DFT results

Mg2CdZnO4 (space group Cm) | LDA | electron effective mass 0.22 mₑ
GaCuSrN(100) (space group P4/nmm), film 11.2 angstroms in thickness | OFR2 (remark: doubtful: it includes the strain energy of another functional's geometry) | E_surf 1.02 J m⁻²